Calculated properties

CuBe₂GaSe₄ in I4̄2m by r2SCAN => shear modulus of elasticity 42 GPa, E-modulus 107 GPa
Mg₅Ru in C2/m, (100) face by r2SCAN => E_vac − E_F 3.17 eV
CuGa₅Te₈ in P4̄2m by strained cells' levels (r2SCAN, without spin-orbit coupling) => deformation potential constant for holes 1.9 eV
AgCuGa₂Te₂Se₂ in C2 by DD-r2SCANH with spin-orbit coupling => calculated E_g 1.05 eV